DFT results

Formula; Space group; Case; Theory; Remark; Result
AgCu2; Cmcm; -; GGA-PBEsol; -; DOS near EF (about ±0.4 eV) 0.284 states/eV per atom
Sr₂CdNBi; P4/mmm; -; AM05; -; DOS near EF (about ±0.4 eV) 0.228 states/eV per atom
lead zinc selenide PbZnSe₂; -; 2D sheet, two layers, parallel, Se over a hollow; rev-vdW-DF2; -; "lattice constant a 4.038 Å; average distance from each atom to its closest neighbor 2.585 Å; out-of-plane distance between the outermost atoms 12.82 Å; spacing d between monolayer centers in the bilayer 7.887 Å"
ordered Ga₀.₅Al₀.₅Se₀.₅S₀.₅; -; 2D sheet, two layers, parallel, Se over Se; HSE06+D3; -; calculated bandgap 2.30 eV
CsCl-type CoGa; -; -; mBEEF; -; DOS near EF (about ±0.4 eV) 0.582 states/eV per atom
Hf₂ZrTaW₄Si₄; Amm2; 1 + 1 superlattice; GGA-PBEsol; -; DOS near EF (about ±0.4 eV) 0.657 states/eV per atom
SrCaTi2O6; P4/mmm; 1 + 1 superlattice; GGA-PBEsol; -; 50th-percentile optical transition energy 5.957 eV
ordered CrCoSi₀.₅Ge₀.₅; P6̄m2; 1 + 1 superlattice; PET-OMat-S (machine-learned potential); -; Debye temperature from elastic constants 453.8 K
zirconium cobalt nickel germanide Zr₂CoNiGe₂; P2₁/c; 2 + 2 superlattice; HSE; -; mean atomic volume 15.3 Å³/atom
TiGeO₄; P4̄2₁m; 2 + 2 superlattice; HSE; -; calculated bandgap 3.29 eV
ordered Cs₀.₅K₀.₅BaSb; P6̄m2; 2 + 2 superlattice; GGA-PBEsol; -; Debye temperature from elastic constants 171.6 K
L1₁-ordered PtCu; -; -; mBEEF; -; calculated bandgap 0.00 eV
hafnium iron selenide Hf₆FeSe₂; P6̄2m; -; GGA-PBEsol; -; DOS near EF (about ±0.4 eV) 0.674 states/eV per atom
LaScW2Fe2; Pmna; 2 + 2 superlattice; GGA-PBEsol; -; net spin moment 0.05 μ_B/atom
intermetallic IrSnPb; P4/nmm; 1 + 1 superlattice; HSE; doubtful: it includes the strain energy of another functional's geometry; E_f -0.18 eV per atom
Cr3Fe3N2; P321; 1 + 1 superlattice; MACE-MPA-0 (machine-learned potential); -; mean atomic volume 9.6 Å³/atom
ordered TiSe₀.₅S₀.₅; P6̄m2; 1 + 1 superlattice; r²SCAN; -; mean atomic volume 16.0 Å³/atom
PdCd2Cu2Au2; Pm; 2 + 2 superlattice; PET-MAD-S 1.6 (machine-learned potential); -; mean atomic volume 17.2 Å³/atom
B2AsP; P-4m2; 2 + 2 superlattice; mBJ; -; electron effective mass m* 0.35 m_e
LaIr₂AsSi; I4mm; -; HSE; -; DOS near EF (about ±0.4 eV) 0.284 states/eV per atom
ordered MnAl₀.₅In₀.₂₅Ga₀.₂₅; P4/mmm; 1 + 1 superlattice; rVV10; -; "DOS near EF (about ±0.4 eV) 0.567 states/eV per atom; spin polarization ratio near the Fermi energy -33.21 %; GH 70.75 GPa; Young's modulus (Voigt–Reuss–Hill average) 178.7 GPa; c11 204.2 GPa; c12 104.4 GPa"
ordered Sn₀.₅Ge₀.₅Se₂; P222₁; 2 + 2 superlattice; GW (G0W0 from r²SCAN); -; 50th-percentile optical transition energy 5.824 eV
Pb₃SnS₂Te₂; Cm; -; r²SCAN; -; mean atomic volume 30.4 Å³/atom
Ti₂Ta₂NbWCo₂; P4̄m2; 2 + 2 superlattice; r²SCAN+rVV10; -; DOS near EF (about ±0.4 eV) 0.736 states/eV per atom